Compound, System, Method, Remark, "Infrared intensity (per cell, field normal to the surface) [km/mol]"
Q³ α-cristobalite SiO2(101) surface (4.9 SiOH nm⁻²), "band of the bend of OH bonded to Si (mixed with the Si-O stretch of OH bonded to Si; motion of the slab's own bonds; the higher in wavenumber of 2 such; one mode per cell) at the reacting site before the step O-MoOCl3* + H → O-MoOCl2* + HCl (earlier: MoOCl4 binds at O-H and loses Cl as HCl), slab model with a cell area of 1.6 nm²", DFT-PBEsol, not checked against measurements, 38